We ran HSE06+D3 on C4H6N2Te2Si in Pmmn (at 1 GPa) and found that its calculated smallest direct gap is 3.466 eV.
When Hf2 Pt3 S5 Se5 in P3m1 is calculated with LDA, the calculated smallest direct gap is 0.752 eV.
We ran B1WC on Al1 O8 Rb1 Se2 in P-3m1 (16 GPa) and found that its calculated smallest direct gap is 5.340 eV.
When kyanite (Al2SiO5) in P-1 (under biaxial strain of -3.6% in the (100) plane, other dimensions fixed) is calculated with HSEsol, the calculated smallest direct gap is 8.469 eV. As measured, unstrained Al2SiO5 (kyanite, P-1) has a band gap of 9.4 eV (300 K, normal-incidence specular reflectance).
When C1 O1 Te1 in R3m (+2% [11-20] uniaxial strain, lateral dimensions fixed) is calculated with TASK, the calculated smallest direct gap is 4.161 eV.
We ran M06-SX on Au4 Ba2 S5 Se1 Sn2 Te2 in P1 and found that its calculated smallest direct gap is 1.567 eV.
When C1 Te2 in P42/mnm (2 GPa) is calculated with HSE06, the calculated smallest direct gap is 1.590 eV.
When C1 O1 Se1 in R3m (in the COS lattice) is calculated with r2SCAN+D3(BJ), the calculated smallest direct gap is 4.288 eV.
We ran HSE06@PBE on a nanosheet of I2 Zn1 and found that its calculated smallest direct gap is 3.258 eV.
When As4 Ga4 Hg1 S1 in R3m is calculated with r²SCAN, the calculated smallest direct gap is 0.667 eV.
We ran HSE06+D3(BJ) on F1 O1 P1 in P21 and found that its calculated smallest direct gap is 5.316 eV.
We ran HISS on C4H5N3Se in P-1 (at 3 GPa) and found that its calculated smallest direct gap is 4.746 eV.